At the HSEsol level, BaH₂(001) in Pnma, #62 (3.9 Å film) shows a calculated band-gap energy of 3.32 eV.
At the GLLB-SC level, an isolated sheet of Bi₃SbSeTe₅ in Cm, #8 (2 layers) shows a calculated band-gap energy of 1.05 eV.
According to r²SCAN, TiCoCuAl(110) in Pmm2, #25 (4.4 Å film) has a calculated band-gap energy of 0.00 eV.
According to GGA-PBEsol, the (010) surface of Al2GeSiO7 in Cm (11.8 Å film) has a calculated band-gap energy of 2.92 eV.